## KBa2TlI6 (R3), V_Ba (q = 0) center (site 2 of 2), 30-atom simulation cell, with respect to the elemental phases
PET-OMat-S (machine-learned potential) results
formation energy: 6.13 eV

## Ba3Sr (Cmcm), V_Ba (q = 0) center (next to 8 Ba), 32-site supercell, μ_Sr at the Sr-rich limit
HSE06 results
remark: doubtful: it includes the strain energy of another functional's geometry
formation energy: 0.90 eV

## Y3Au2Ag3 (P31m), C_i (q = 0) center, 24-atom simulation cell, with respect to the elemental phases
r²SCAN results
formation energy: 1.62 eV

## Hf3Ta4C7 (C2/m), V_C (q = 0) center (site 1 of 4), 42-atom simulation cell, with respect to the elemental phases
HSE06 results
remark: doubtful: it includes the strain energy of another functional's geometry
formation energy: 0.81 eV

## Ti2FeRh2CuAl2 (P-4m2), Ti_Rh (q = 0) center (site 1 of 2), 32-atom simulation cell, with respect to the elemental phases
r²SCAN results
formation energy: 2.30 eV

## KCuHfS3 (Cmcm), V_Cu (q = 0) center, 36-atom simulation cell, with respect to the elemental phases
HSE06 results
remark: doubtful: it includes the strain energy of another functional's geometry
formation energy: 1.76 eV

## BeZnTe2 (P-4m2), V_Zn (q = 0) center, 32-atom simulation cell, with respect to the elemental phases
r²SCAN+D3(BJ) results
formation energy: 2.51 eV

## Mg2Sc6CO (Fm-3m), neutral O vacancy, 40-atom cell, from the pure elements
MACE-MPA-0 (machine-learned potential) results
formation energy: 6.60 eV